Computed values

formula; system; functional; remark; segregation energy from the sixth atomic layer to the top atomic layer (negative if favourable) [eV]; segregation energy from the sixth atomic layer to the second atomic layer (negative if favourable) [eV]; segregation energy from the sixth atomic layer to the third atomic layer (negative if favourable) [eV]
H-passivated Ge(110); neutral S atom on Ge's site, 1.36 nm² cell; RPBE//r2SCAN+rVV10; "r2SCAN+rVV10 missed its lab check; includes a rearrangement of the surface"; -0.99; -0.70; -0.17